First-principles data

LDA+U run on rhombohedral GeCrTe3 in R-3, two-dimensional crystal, 1 monolayer finished: VBM depth below vacuum = 5.07 eV